Calculated properties

## Al8AsN7 (space group F-43m)
DFT-HSE06 results
remark: doubtful: it includes the strain energy of another functional's geometry
ΔH_mix relative to AlAs (F-43m) and AlN (F-43m): 272.1 meV/atom